[HSE06 on r²SCAN geometries] amorphous indium gallium zinc oxide with an atomic ratio of In:Ga:Zn = 5:1:3, O atom (bonded to 2 In and 1 Zn; to 3 In and 1 Zn without the defect; 2.45 Å from the defect) at interstitial H (charge -1; as H on metal; nearest metals Zn at 1.7 Å, In at 1.7 Å, Zn at 2.5 Å, In at 3.1 Å and In at 3.3 Å) (remark: such values missed their lab check; a learned potential made the glass; usually not the lowest form at this charge; the sign means little, as η is near 1): ¹⁷O NMR quadrupolar coupling parameter C_Q = 3.60 MHz